DFT results

Mg2SeTe (R-3m) was studied in DFT-HSE06, where its calculated direct band gap equals 2.079 eV.
Within DFT-HSE06, InHfSb (indium hafnium antimonide) (P4/nmm, #129) is found to have an enthalpy of formation of -0.29 eV atom⁻¹.
intermetallic BaAuZn2 (R-3m, #166) was studied in vdW-DF-cx, where its density of states within about 0.2 eV of the Fermi energy equals 0.701 states/eV per atom and its Fermi velocity averaged over the Fermi surface equals 5.126 10⁵ m/s.
MgY2GeN4 (I-42m) was studied in PET-OMat-S (machine-learned potential), where its frequency of the lowest Γ-point optical mode (negative values denote imaginary frequencies) equals 164.7 cm^-1.
Within MS-PBEl, RbCdTlCl6 (rubidium cadmium thallium chloride) (P312, #149) is found to have a me* of 1.25 m_0.
intermetallic FeNiZn2 (P4/mmm, #123) was studied in SevenNet-0 (machine-learned potential) (remark: doubtful: it relaxed to a cell whose proportions differ from the given one's by over 8%), where its K0 equals 134 GPa.
Ge1 Si4 Sn3 (Pmm2, #25) (P = 1 GPa) was studied in DFT-HSE06, where its frequency of the lowest Γ-point optical mode (negative values denote imaginary frequencies) equals 68.66 cm^-1.
ilmenite CdSnO3 (R-3) (-0.75% uniaxial strain along [11-20]) was studied in DD-r2SCANH, where its calculated direct band gap equals 3.828 eV. In the lab, unstrained CdSnO3 (ilmenite, R-3) shows a band gap of 3.07 eV.
Within MACE-MPA-0 (machine-learned potential), MgHg2ZnTe4 (magnesium mercury zinc telluride) (Pmm2, #25) is found to have an enthalpy of formation of -0.43 eV atom⁻¹.
intermetallic MgCuLa (P-62m, #189) was studied in HSEsol+SOC, where its average volume per atom equals 24.4 Å³/atom.
Hg5 S3 Se1 Te1 (Imm2, #44) was studied in DFT-PBEsol, where its VRH shear modulus G equals 13.04 GPa, its VRH-averaged elastic modulus E equals 36.19 GPa, its νH equals 0.388, its polycrystalline P-wave velocity equals 3.019 km/s, its polycrystalline shear wave velocity equals 1.292 km/s and its Debye temperature derived from elastic moduli equals 143.6 K.
Within DD-RSH-CAM, Bi1 Rb1 Se1 Te1 (R3m, #160) (in the RbBiSTe lattice) is found to have a calculated energy band gap of 1.85 eV.
SrLaCu2As2 (strontium lanthanum copper arsenide) (P-3m1, #164) (in the SrLaPt2As2 lattice) was studied in DFT-HSE06, where its density of states within about 0.2 eV of the Fermi energy equals 0.302 states/eV per atom.
Within DFT-PBEsol, SiGeO4 (P1) is found to have a static dielectric constant of 4.6.
Within DFT-PBEsol, MgBe2Te3 (magnesium beryllium telluride) (Cc, #9) is found to have a n∞ (orientational average) of 2.646.
Gd1 La1 N1 O1 (P2/m, #10) was studied in AM05+U (remark: doubtful: it includes the strain energy of another functional's geometry), where its ΔE_mix vs. R-3m GdLaO2 and R-3m GdLaN2 equals -68.51 meV atom⁻¹.
Ru5Ni (P-6m2) (+1.2% uniaxial strain along [1-100]) was studied in DFT-PBEsol, where its density of states within about 0.2 eV of the Fermi energy equals 0.962 states/eV per atom, its E(ε) − E(0) equals 2.628 meV atom⁻¹ and its uniaxial tensile stress (negative in compression) equals 5.467 GPa.
Within PET-OMat-S (machine-learned potential), CoWN2 (P63mc) (remark: not the ground state) is found to have a K0 of 251 GPa.
Within PBEsol+D3(BJ), KCdP (potassium cadmium phosphide) (P4/nmm, #129) is found to have a calculated direct band gap of 0.768 eV.
Within r2SCAN+D4, KNaMg2As2 (potassium sodium magnesium arsenide) (P4mm, #99) is found to have a frequency of the lowest Γ-point optical mode (negative values denote imaginary frequencies) of 85.99 cm^-1, a relative permittivity εr (electronic contribution, averaged over directions) of 6.339 and a n∞ (orientational average) of 2.518.
Within rVV10, Pt2 S1 Se5 Ti1 (P3m1, #156) is found to have an enthalpy of formation of -0.60 eV atom⁻¹.
SnHg2ZnTe4 (tin mercury zinc telluride) (P3m1, #156) was studied in v2-sregTM (remark: doubtful: the gap is so narrow that the bands may be inverted), where its harmonic mean of the directional hole effective masses equals 0.220 m_0.
intermetallic CoZn (Pm-3m, #221) was studied in DFT-PBEsol, where its C12 equals 171.9 GPa, its C44 equals 146.5 GPa and its νH equals 0.330.
Br1 Ca1 P1 S2 (C2/m, #12) was studied in PBEsol+D3(BJ), where its calculated energy band gap equals 0.37 eV.
Ge4 S1 Te3 (R-3m, #166) was studied in HISS+SOC, where its calculated energy band gap equals 0.37 eV.
Within optPBE-vdW, intermetallic Ta2Rh2In (I4/mmm, #139) is found to have a density of states within about 0.4 eV of the Fermi energy of 0.683 states/eV per atom.
F6 Li1 Te1 (Fm-3m, #225) (in the AgTeF6 lattice) was studied in DFT-HSE06, where its calculated energy band gap equals 0.00 eV.
InAlO3 (R-3) was studied in DFT-PBEsol, where its Debye temperature derived from elastic moduli equals 592.4 K.
Sc3GaAl2N6 (scandium gallium aluminum nitride) (P3m1, #156) was studied in DFT-PBEsol, where its frequency of the lowest Γ-point optical mode (negative values denote imaginary frequencies) equals 75.41 cm^-1, its relative permittivity εr (electronic contribution, averaged over directions) equals 6.067, its n∞ (orientational average) equals 2.463 and its Δn (ne − no) equals -0.004.
F2 La1 Lu3 N2 Se2 (Cm, #8) (under biaxial strain of +0.5% in the (010) plane) was studied in DFT-PBEsol, where its E(ε) − E(0) equals 0.378 meV atom⁻¹ and its mean biaxial stress (tension positive) equals 0.636 GPa.
As3 B3 Ga1 P1 (P3m1, #156) was studied in PET-OMAD-S (machine-learned potential), where its frequency of the lowest Γ-point optical mode (negative values denote imaginary frequencies) equals 64.63 cm^-1.
Within EDIP (force field), SiC (P42/mnm) (+1.6% biaxial strain in the (001) plane, other dimensions held) is found to have an E(ε) − E(0) of 8.814 meV atom⁻¹ and a mean biaxial stress (tension positive) of 7.690 GPa.